First-principles data

Hf2S3Se [P2_1/m], V_S× defect (site 2 of 3), pure-element reservoirs, 24-atom supercell / r²SCAN+D3(BJ)-ATM / formation energy E_f 4.61 eV
Cu9Ag(100) surface [C2/m], 16.2-Å-thick slab / GGA-PBEsol / surface formation energy 1.89 J m⁻²
Ta3HfN6 [P2_1/m] / HSE / density of electronic states g(E) within roughly 0.4 eV on either side of the Fermi level 0.175 states/eV per atom
Co2YBGe [I4mm] / r²SCAN+rVV10 / formation energy per atom -0.51 eV atom⁻¹
Ag4Sr2SbAs3 [P-4m2], Sb_i× defect, 30-atom simulation cell / r²SCAN+SOC / density of electronic states g(E) within roughly 0.4 eV on either side of the Fermi level 0.222 states/eV per atom
ZnLaSi(100) surface [I-4m2], 6.3-Å-thick slab / LDA / workfunction 3.52 eV
Sn3Y5(101) surface [I4/mcm], 8.1-Å-thick slab / HSE (remark: doubtful: it includes the strain energy of another functional's geometry) / surface formation energy 0.98 J m⁻²
Au2MgCa(110) surface [P4/mmm], 12.1-Å-thick slab / HSE / calculated energy gap 0.00 eV
Hf4InGaN2 [P-6m2], C substituting for N, 1 in 8 / r²SCAN+rVV10 / density of electronic states g(E) within roughly 0.4 eV on either side of the Fermi level 0.312 states/eV per atom
MgCu2SiSSe3 [Cm], (010) surface, 4.0 Å film / PBEsol+D3 / electron affinity 3.19 eV
Cu2YSi2(100) surface [I4/mmm], 7.9-Å-thick slab / HSE / density of electronic states g(E) within roughly 0.2 eV on either side of the Fermi level 0.308 states/eV per atom
Al2CuO4 [I4_1/amd] / GGA-PBEsol / density of electronic states g(E) within roughly 0.4 eV on either side of the Fermi level 0.485 states/eV per atom / spin polarization ratio near the Fermi energy -70.14 % / largest local magnetic moment (spin contribution) 0.632 μB
AlIn4PSb4 [Cm], Cu_i× defect, pure-element reservoirs, 30-atom supercell / MACE-MPA-0 (machine-learned potential) / formation energy E_f 1.06 eV
Ru2Ca2O7 [Imma], Fe_Ru defect (site 1 of 2), site fraction 1/8 / GGA-PBEsol (remark: doubtful) / energy of substitution -0.42 eV
InBaP, thin (100)-oriented layer, thickness: approx. 8 Å, indexing: ordered cell, substitution: Ca for outermost Ba / GGA-PBEsol / average nearest-neighbor distance 2.619 Å / distance between the outermost atomic planes 5.612 Å / distance from a substituent to the closest unsubstituted atom of the slab 2.674 Å
Zn6Au3La2 [P31m], V_Au× defect, pure-element reservoirs, 33-atom supercell / HSE (remark: doubtful: it includes the strain energy of another functional's geometry) / formation energy E_f 1.38 eV
Ta2Cr2O11 [R-3m] / r²SCAN / calculated largest gap near EF 2.214 eV / calculated energy gap between occupied and unoccupied states 2.214 eV
ScAl3As4S16 [I-4] / HSE / formation energy per atom -0.56 eV atom⁻¹
SnPt2U [P6_3/mmc] / OFR2 / total magnetic moment per atom 0.48 μ_B/atom
NbSe5, I_Se defect (next to 1 Nb and 2 Se) in a sheet, site fraction 1/30 / WC (remark: doubtful) / workfunction 4.62 eV
Sn3PbBa4O12 [Im-3m], Li_i× defect, pure-element reservoirs, 40-atom supercell / r²SCAN / formation energy E_f -0.21 eV
WTa(100) surface [P-1], 10.5-Å-thick slab / LDA (remark: doubtful: it includes the strain energy of another functional's geometry) / surface formation energy 3.51 J m⁻²
Ga4ZnAs4S(11-20) surface [R3m], 4.0-Å-thick slab / HISS+SOC / ionization energy 5.99 eV
MnAuZn2 [I-4m2], (100) surface, 4.0 Å film / HSE12s / workfunction 4.02 eV